First-principles data

Compound; Space group; Case; Functional; Nearest-neighbor Pt-As distance (charge state +1) [Å]; Pt displacement from the ideal lattice site, charge state +1 [Å]; Nearest-neighbor Pt-As distance (charge state 0) [Å]; Pt displacement from the ideal lattice site, charge state 0 [Å]; Nearest-neighbor Pt-As distance (charge state -1) [Å]; Pt displacement from the ideal lattice site, charge state -1 [Å]
zinc-blende GaAs; F-43m, No. 216; platinum atom occupying a gallium lattice site (Pt(Ga)); DD-RSH-CAM; 2.38; 0.20; 2.40; 0.15; 2.37; 0.05